* MgZnSe2 (space group R3m), (11-20) surface, 6.1 Å film: PBEsol theoretical minimum direct band gap 2.270 eV
* Al3GaAs3Sb (space group Cm): PBE+D3(BJ) (remark: doubtful: it includes the strain energy of another functional's geometry) formation enthalpy -0.30 eV per atom
* PbMgCa2Ge2 (space group P-4m2): PBE D(E) averaged from about 0.4 eV below to about 0.4 eV above E_F 0.406 states/eV per atom, enthalpy of mixing ΔH_mix from the F-43m end members CaMgGe and CaPbGe 25.31 meV per atom
* wurtzite zinc telluride, (10-10) slab, 11.1-Å-thick slab: PBE electron affinity χ 3.40 eV; vs experimental value: ZnTe (cubic, F-43m): electron affinity 3.5 eV
* FeB-type TiSi (space group Pnma), Sb substituting for Si, 25% Sb: PBEsol D(E) averaged from about 0.4 eV below to about 0.4 eV above E_F 0.525 states/eV per atom
* 3R-molybdenum(IV) selenide: HSEsol theoretical minimum direct band gap 2.107 eV; vs experimental value: MoSe2 (P63/mmc): smallest direct gap 1.57 eV (300 K, A exciton transition energy, exciton binding not added)
* molybdic anhydride-II (space group P21/m), free-standing 2D crystal, number of layers: 1: LDA electron affinity χ 7.12 eV; vs experimental value: MoO3 (Pnma): electron affinity 6.4 eV
* rocksalt hafnium(III) nitride (space group Fm-3m): PBEsol D(E) averaged from about 0.2 eV below to about 0.2 eV above E_F 0.313 states/eV per atom, avg. Fermi velocity v_F 10.69 10⁵ m/s
* In2Ni4Zr2CdMg (space group Amm2): PBE D(E) averaged from about 0.4 eV below to about 0.4 eV above E_F 0.600 states/eV per atom
* WTaSe4 (space group Pmmn), free-standing 2D crystal, number of layers: 1: PBE+D3(BJ) D(E) averaged from about 0.2 eV below to about 0.2 eV above E_F 0.565 states/eV per atom
* TiMnIr2Br12 (space group C2): vdW-DF-cx formation enthalpy -0.98 eV per atom
* HfZrO4 (space group Pmmn), (100) surface, 7.1 Å film: PBE0@PBE electron affinity χ 1.12 eV